{"compound": "SiH3(NiPr2) adsorbed on fluorinated rutile SnO2(110), with 4.7 terminal F and 4.7 bridging F per nm²", "system": "coverage 0.78 per nm², intact", "method": "r²SCAN+rVV10", "remark": "the gap nearly closes, so it's sensitive to the cell and method; at best metastable, as a reacted form is lower in r2SCAN+rVV10", "closest bonding distance of adsorbate Si to surface F [Å]": 1.98, "largest change in d(Si–N) from the free to the adsorbed molecule [Å]": 0.198, "largest change in d(Si–H) from the free to the adsorbed molecule [Å]": -0.019, "largest change in d(C–N) from the free to the adsorbed molecule [Å]": -0.016}